Calculated properties

vdW-DF-cx gives orthorhombic BN (Fmm2, No. 42) (remark: doubtful: it includes the strain energy of another functional's geometry) a relative energy vs. the P63/mmc polymorph of 0.21 meV/atom.
r2SCAN gives hexagonal niobium nitride NbN (P63mc, No. 186) (remark: doubtful: it includes the strain energy of another functional's geometry) a relative energy vs. the P63/mmc polymorph of 407.3 meV/atom.